Computed values

Crystal; Space group; System; Theory; Remark; Result
NbSeSBr₂; P-1; nanosheet, 1-layer slab; PBE+D3(BJ); -; "avg. NN distance r_NN 2.458 Å; z_max − z_min of the atomic positions 4.379 Å; lattice parameter along the a axis 6.559 Å; lattice parameter b 11.46 Å"
indium gallium aluminum nitride (In₃Ga₃Al₂N₈); Cm; Hg(Al) center (site 1 of 2), 1 out of 4; DFT-PBE; -; maximum site-projected spin moment 0.192 Bohr magnetons
ordered Al₀.₅Ga₀.₅N(11-20) slab; P3m1; t_film = 7.9 Å; DFT-PBE; -; E_surf 1.91 J m⁻²
GaCsS₂-mC16; C2/c; V(Ga)× center, 32-atom simulation cell; DFT (r2SCAN); -; "net spin magnetisation per cell 1 Bohr magnetons; maximum site-projected spin moment 0.338 Bohr magnetons"
indium aluminum gallium nitride (In₃Al₂GaN₆); Cm; C(N) center (site 4 of 4), 1 out of 24; DFT-PBEsol; doubtful: the moment doesn't fit the electron count, so bands are partly filled on this k-mesh; "net spin magnetisation per cell 0.784 Bohr magnetons; maximum site-projected spin moment 0.188 Bohr magnetons"
WSSe; Cm; sheet, 2 layers; PBE+D3(BJ); -; "avg. NN distance r_NN 2.449 Å; z_max − z_min of the atomic positions 9.688 Å; average interlayer spacing 6.283 Å"
lead zirconium titanium oxide (Pb₂ZrTiO₆); P4mm; V(Pb)× center, 30-atom simulation cell; DFT-PBE; -; "avg. 1NN radial relaxation around the defect (+ outward, − inward) -0.014 Å; largest displacement of a host atom 0.650 Å"
hexagonal Laves phase Cr₂Ta(10-10) slab; -; t_film = 8.4 Å; DFT-PBEsol; doubtful; E_surf 3.52 J m⁻²